Computed values

1. rutile TiO2 (space group P42/mnm), missing Ti atom, charge -1, spin 1/2, about C1 symmetry, nucleus: Ti with 6 O at 1.80 to 2.24 Å, 2.24 Å from the atom with the most spin: HSE06 (remark: this charge is never the stable one; the state is in doubt) principal ⁴⁷Ti hyperfine value (smallest in size) -0.42 MHz, principal ⁴⁷Ti hyperfine value (middle in size) 0.88 MHz, principal ⁴⁷Ti hyperfine value (largest in size) 0.98 MHz, core-polarization part of the isotropic ⁴⁷Ti hyperfine coupling -0.07 MHz